Zr3Ga2 [P4/mbm, #127] / r2SCAN / absorptive part ε_2 of the interband dielectric function averaged from 800 to 2500 nm 44
Sr2GaBiP [P21/m, #11] / r2SCAN+rVV10 / absorptive part ε_2 of the interband dielectric function averaged from 800 to 2500 nm 5.1
Mg2Pd3Cu [P4/mmm] / r2SCAN / absorptive part ε_2 of the interband dielectric function averaged from 800 to 2500 nm 35
barium monosilicide [Cmcm, #63] / r2SCAN / absorptive part ε_2 of the interband dielectric function averaged from 800 to 2500 nm 9.7
Co2IrGa3 [P4/mmm, #123] / r2SCAN / absorptive part ε_2 of the interband dielectric function averaged from 800 to 2500 nm 23
Mg2Co5SiB2 [P4/mbm] / r2SCAN / absorptive part ε_2 of the interband dielectric function averaged from 800 to 2500 nm 29
ordered YGa0.5Al0.5 [Fm-3m, #225] / r2SCAN / absorptive part ε_2 of the interband dielectric function averaged from 800 to 2500 nm 22
HfSb [Cmcm] / r2SCAN / absorptive part ε_2 of the interband dielectric function averaged from 800 to 2500 nm 24